Q: What does rev-vdW-DF2 give for the band of the rock of CH3 bonded to O (6 modes per cell) at the reacting site before the step O-Hf(OMe)3* + H2S → O-Hf(OMe)2(SH)* + MeOH (earlier: Hf(OMe)4 monomer binds at O-H and loses OMe as MeOH) on α-cristobalite SiO₂(101) surface with 4.9 single silanol groups per nm² (1.6 nm² cell) (remark: not checked against measurements)?
A: The infrared intensity (per cell, field normal to the surface) is 5.0 km/mol.

Q: What does DFT (PBEsol) give for the band of the antisymmetric C-H stretch of CH3 bonded to Si (6 modes per cell) at the reacting site after the step O-H* + SiMe3(NMe2) → O-SiMe3* + HNMe2 on hydroxylated α-Al₂O₃(11̄02) (4.1 terminal OH/nm², 4.1 bridging OH/nm²) (1.2 nm² cell) (remark: not checked against measurements; the product may have lower forms; rough, from few k-points)?
A: The infrared intensity (per cell, summed over both in-plane directions) is 51 km/mol.

Task: estimate the rev-vdW-DF2 result for the band of the symmetric C-H stretch of CH3 bonded to O (one mode per cell) at the reacting site after the step MeOH → OMe* + H* (MeOH dissociates at a bond to H) on p(2×2)-O on Ru(0001) at a quarter monolayer in hcp hollows (1.0 nm² cell) (remark: not checked against measurements; the product may have lower forms).
Answer: infrared intensity (per cell, field normal to the surface) 15 km/mol

Task: estimate the DFT (PBEsol) result for the band of the symmetric W-O stretch of O bonded to Mo and two W (mixed with the Mo-O stretch of O bonded to Mo and two W; one mode per cell) at the reacting site before the step MoO2Cl* → MoO2* + Cl* (earlier: MoO2Cl2 dissociates at its bond to Cl) on bare tungsten (110) substrate (1.1 nm² cell) (remark: not checked against measurements; other bonds also changed, which the equation doesn't show).
Answer: infrared intensity (per cell, field normal to the surface) 1.1 km/mol

Task: estimate the DFT (PBEsol) result for the band of the bend of CH bonded to two C and Mo (mixed with the bend of CH bonded to two C and two Mo; the 3rd highest in wavenumber of 6 such; 2 modes per cell) at the reacting site after the step aniline → NHPh* + H* (aniline dissociates at a bond to H) on bare Mo(110) (1.1 nm² cell) (remark: not checked against measurements; the product may have lower forms).
Answer: infrared intensity (per cell, field normal to the surface) 0.1 km/mol

Task: estimate the r2SCAN+rVV10 result for the band of the Ga-O stretch of OH bonded to Ga and In (one mode per cell) at the reacting site after the step O-SiH2(NHtBu)* + H2O → O-SiH2(OH)* + tBuNH2 (earlier: SiH2(NHtBu)2 binds at O-H and loses NHtBu as tBuNH2) on a-InGaZnO₄ terminated by OH at an areal density of 6.9 nm⁻² (1.2 nm² cell) (remark: not checked against measurements; one small patch, and a learned potential made the glass; the product may have lower forms).
Answer: infrared intensity (per cell, field normal to the surface) 3.6 km/mol

Task: estimate the rev-vdW-DF2 result for the band of the bend of OH bonded to two Hf (the higher in wavenumber of 2 such; 2 modes per cell) at the reacting site before the step O-H* + ZrCl4 → O-ZrCl3* + HCl on hydroxylated (1̄11) surface of monoclinic HfO₂ with 2.3 terminal OH/nm² and 2.3 bridging OH/nm² (1.3 nm² cell) (remark: not checked against measurements).
Answer: infrared intensity (per cell, field normal to the surface) 1.4 km/mol

Task: estimate the rev-vdW-DF2 result for the band of the rock of SiH3 bonded to C (mixed with the bend of SiH bonded to C and two Si; the higher in wavenumber of 2 such; one mode per cell) at the reacting site after the step SiH4(g) → SiH3* + H* (at the two atoms of one dimer (bare Si and bare C)) on clean, 2×1-reconstructed (001) face of silicon (2.4 nm² cell) (remark: not checked against measurements; another conformer than in r2SCAN+rVV10; the product may have lower forms).
Answer: infrared intensity (per cell, field normal to the surface) 2.0 km/mol

Task: estimate the r2SCAN+rVV10 result for the band of the wag of CH2 bonded to C and Rh (mixed with the rock of CH3 bonded to C; one mode per cell) at the reacting site after the step ZnEt2 → ZnEt* + Et* on bare rhodium (111) substrate (1.0 nm² cell) (remark: not checked against measurements; the product may have lower forms).
Answer: infrared intensity (per cell, field normal to the surface) 1.3 km/mol

Task: estimate the DFT (PBEsol) result for the band of the bend of NH bonded to three Al (the highest in wavenumber of 4 such; one mode per cell) at the reacting site before the step N-H* + N-Hf(NH2)3* → (N)2Hf(NH2)2* + NH3 (earlier: HfCl4 binds at N-H and loses Cl as HCl, then NH3 replaces the grafted group's Cl with NH2, releasing HCl (three times)) on AlN(101̄0) slab with a single H adsorbed on every top-layer N and a single NH₂ on every top-layer Al (0.9 nm² cell) (remark: not checked against measurements; another conformer than in r2SCAN+rVV10).
Answer: infrared intensity (per cell, field normal to the surface) 0.1 km/mol

Task: estimate the DFT (PBEsol) result for the band of the Y-O stretch of O bonded to Mo and Y (mixed with the Mo-Cl stretch of Cl bonded to Mo; one mode per cell) at the reacting site after the step O-H* + MoO2Cl2 → O-MoO2Cl* + HCl on hydroxylated bixbyite-type Y₂O₃(111) (3.1 bridging OH nm⁻²) (1.9 nm² cell) (remark: not checked against measurements; the product may have lower forms).
Answer: infrared intensity (per cell, field normal to the surface) 7.6 km/mol

Task: estimate the rev-vdW-DF2 result for the band of the bend of NH bonded to two Si (2 modes per cell) at the reacting site before the step N-H* + Hf(NMe2)4 → N-Hf(NMe2)3* + HNMe2 on β-Si₃N₄(101̄0) with surface densities of 4.5 nm⁻² for NH₂ and 4.5 nm⁻² for NH (1.3 nm² cell) (remark: not checked against measurements).
Answer: infrared intensity (per cell, field normal to the surface) 0.7 km/mol

Q: What does r2SCAN+rVV10 give for the band of the Ir-H stretch of IrH bonded to 9 Ir and Si (one mode per cell) at the reacting site before the step SiH3* → SiH2* + H* (earlier: SiH4 dissociates at its bond to H) on bare Ir(111) (1.0 nm² cell) (remark: not checked against measurements; one H had left the Si atom beforehand, which the equation doesn't show)?
A: The infrared intensity (per cell, field normal to the surface) is 1.6 km/mol.

Q: What does r2SCAN+rVV10 give for the band of the symmetric N-C stretch of CH3 bonded to N (one mode per cell) at the reacting site after the step SiMe3* → SiMe2* + Me* (earlier: SiMe3(NMe2) dissociates at its bond to NMe2) on bare Al(111) (1.1 nm² cell) (remark: not checked against measurements; the product may have lower forms)?
A: The infrared intensity (per cell, field normal to the surface) is 14 km/mol.

Q: What does rev-vdW-DF2 give for the band of the rock of CH3 bonded to N (the 2nd highest in wavenumber of 3 such; one mode per cell) at the reacting site after the step Ge-H* + SiMe3(NMe2) → Ge-NMe2* + SiHMe3 on Ge(100)-(2×1), with one H on each dimer atom (1.3 nm² cell) (remark: not checked against measurements; the product may have lower forms)?
A: The infrared intensity (per cell, field normal to the surface) is 1.5 km/mol.

Q: What does DFT (PBEsol) give for the band of the umbrella of CH3 bonded to N (mixed with the antisymmetric deformation of CH3 bonded to Si; 2 modes per cell) at the reacting site after the step SiMe3(NMe2) → SiMe3* + NMe2* on bare GaAs(110) (1.4 nm² cell) (remark: not checked against measurements; the product may have lower forms)?
A: The infrared intensity (per cell, field normal to the surface) is 2.1 km/mol.